Simulation summary

* α-cristobalite SiO2 (101) with silanol number α_OH = 4.9 nm⁻² (single silanols), Cl atom (in Cl2HHfS; bonded to Hf; one of 2 alike) of the adsorbed product of the step O-HfCl3* + H2S → O-HfCl2(SH)* + HCl (earlier: HfCl4 binds at O-H and loses Cl as HCl), surface coverage 0.61 nm⁻²: r2SCAN+rVV10 (remark: the product may have lower forms) Cl–Hf bond length 2.32 angstrom, Δz above the uppermost heavy atom of the adsorbate-free surface 2.8 angstrom